DFT results

Ziman's formula (on r2SCAN's electron-phonon coupling, with PBEsol's spin-orbit correction) gives Hf<sub>4</sub>AlP [#124] (spin-orbit: if heavy) a rise of the phonon-limited resistivity with temperature at 300 K of 0.366 % per K.